{"compound": "AlFeHfPt", "space_group": "F-43m, No. 216", "system": "(110) face, slab thickness = 4.4 Å", "method": "DFT (PBEsol)", "γ_surf [J m-2]": 1.89}
{"compound": "Pb4S3Se3Sn2", "space_group": "Cm, No. 8", "method": "DFT (PBEsol)", "heat of formation [eV atom⁻¹]": -0.51}
{"compound": "Mg3Pb4S7", "space_group": "R-3m, No. 166", "system": "neutral Mg-site vacancy (site 2 of 2), periodic cell with 42 atoms", "method": "hybrid DFT (HSE06)", "calculated largest energy gap near the Fermi level [eV]": 0.595, "calculated energy gap between occupied and unoccupied states [eV]": 0.000}
{"compound": "CaBi", "space_group": "P63/mmc", "system": "(10-10) surface, 4.2 Å film", "method": "hybrid DFT (HSE06)", "remark": "doubtful: it includes the strain energy of another functional's geometry", "γ_surf [J m-2]": 0.50}
{"compound": "antifluorite dimagnesium silicide", "system": "Si-site Se, 1 out of 16", "method": "SCAN", "remark": "doubtful", "net spin magnetisation per cell [μ_B]": 0.181, "maximum atom-resolved spin moment [μ_B]": 0.002}
{"compound": "SrPtAl2", "space_group": "R-3m", "method": "DFT (PBEsol)", "cell length a [Å]": 4.296, "unit-cell edge length c [Å]": 16.86, "theoretical density [g cm⁻³]": 6.223, "average nearest-neighbour interatomic distance [Å]": 2.743, "minimum nearest-neighbour distance [Å]": 2.539}
{"compound": "C2Ga2TaTi3", "space_group": "P3m1, No. 156", "system": "C-site Cl (next to 6 Ti), 1 out of 8", "method": "DFT (r2SCAN)", "density of states N(E) averaged over approximately EF ± 0.4 eV [states/eV per atom]": 0.369}
{"compound": "CuIn2NiPd", "space_group": "P3m1, No. 156", "system": "Pd-site Ag (next to 4 Cu, 4 In and 3 Ni), 25% Ag-doped", "method": "DFT (r2SCAN)", "cell length a [Å]": 4.332, "unit-cell edge length c [Å]": 10.62, "average distance from the dopant site to its 11 nearest neighbors [Å]": 2.788, "ΔV_atom/V_atom [%]": 0.945}
{"compound": "Cu5Rh", "space_group": "P4/mmm, No. 123", "system": "(110) face, slab thickness = 5.5 Å", "method": "hybrid DFT (HSE06)", "remark": "doubtful: it includes the strain energy of another functional's geometry", "γ_surf [J m-2]": 1.57}
{"compound": "N4Ta2Zr", "space_group": "Cmcm, No. 63", "system": "neutral N-site vacancy (next to 2 Ta and 2 Zr), periodic cell with 42 atoms", "method": "hybrid DFT (HSE06)", "density of states N(E) averaged over approximately EF ± 0.4 eV [states/eV per atom]": 0.267}
{"compound": "CRu2YZn2", "space_group": "P4/mmm, No. 123", "system": "neutral Y-site vacancy, 24-atom host supercell, chemical potentials taken from the elemental phases", "method": "r2SCAN+D3(BJ)-ATM+SOC", "ΔEf [eV]": 4.64}
{"compound": "As3HfLaZn", "space_group": "P21/m, No. 11", "system": "neutral Zn self-interstitial, 24-atom host supercell, chemical potentials taken from the elemental phases", "method": "DFT (r2SCAN)", "ΔEf [eV]": 0.75}